Computed values

formula & space group & system & theory & result & experiment \\
\hline
Hf3W3Si2C4 & P3m1 & - & SevenNet-l3i5 (machine-learned potential) & lowest optical phonon at the zone centre (negative if imaginary) 46.56 cm⁻¹ & - \\
RbLuSe$_{2}$ & R$\bar{3}$m & -3% uniaxial deformation along [0001] & PBE & lowest optical phonon at the zone centre (negative if imaginary) 69.19 cm⁻¹ & - \\
NbMo & Cmmm & - & PBE & lowest optical phonon at the zone centre (negative if imaginary) 190.1 cm⁻¹ & - \\
8H-ZnS & - & under biaxial strain of -4.5% in the (0001) plane, other dimensions fixed & PBEsol & lowest optical phonon at the zone centre (negative if imaginary) 29.19 cm⁻¹; mean electronic relative permittivity 6.096; long-wavelength refractive index (mean over directions) 2.469; birefringence (extraordinary less ordinary index) 0.060 & unstrained ZnS (wurtzite, P63mc): size of the birefringence 0.004 (single crystal, at 1400 nm); unstrained ZnS (zincblende, F-43m): electronic permittivity 5, refractive index 2.25 (at 10600 nm) \\
PdNi$_{3}$ & Fm$\bar{3}$m & - & PBEsol & lowest optical phonon at the zone centre (negative if imaginary) 178.7 cm⁻¹ & - \\
hexagonal Li3P & P63/mmc & - & MACE-MPA-0+D3(BJ) (machine-learned potential) & lowest optical phonon at the zone centre (negative if imaginary) 132.0 cm⁻¹ & - \\
HgZn$_{2}$SeTe$_{2}$ & P3m1 & - & Stillinger-Weber (force field) & lowest optical phonon at the zone centre (negative if imaginary) 44.89 cm⁻¹ & - \\
TiHfCN & P4/mmm & - & SevenNet-l3i5 (machine-learned potential) & lowest optical phonon at the zone centre (negative if imaginary) 179.4 cm⁻¹ & - \\
CsCl-type CoGa & - & +1% isotropic strain within the (110) plane & PBE & lowest optical phonon at the zone centre (negative if imaginary) 211.8 cm⁻¹ & - \\
Ta4Ge3C & P-43m & - & PET-MAD-S 1.6 (machine-learned potential) & lowest optical phonon at the zone centre (negative if imaginary) -25.41 cm⁻¹ & - \\
W$_{3}$Ag & P2/m & - & PBE & lowest optical phonon at the zone centre (negative if imaginary) 29.09 cm⁻¹ & - \\
Al$_{2}$NP & Pmc2$_{1}$ & - & PBE+D4 & lowest optical phonon at the zone centre (negative if imaginary) 135.3 cm⁻¹ & - \\
Mg$_{3}$Cd$_{3}$S$_{5}$Se & P3m1 & - & PET-OMat-S (machine-learned potential) & lowest optical phonon at the zone centre (negative if imaginary) 26.69 cm⁻¹ & - \\
double perovskite MgPb$_{2}$TeO$_{6}$ & Fm$\bar{3}$m & +1.5% isotropic strain within the (001) plane & PBEsol & lowest optical phonon at the zone centre (negative if imaginary) -126.5 cm⁻¹ & - \\
Sc$_{2}$BN$_{3}$ & P$\bar{3}$m1 & - & PW91 & lowest optical phonon at the zone centre (negative if imaginary) -510.3 cm⁻¹ & - \\
WTe$_{2}$ & - & 2D form, +1.6% in-plane biaxial strain & PBEsol & lowest optical phonon at the zone centre (negative if imaginary) 121.2 cm⁻¹ & - \\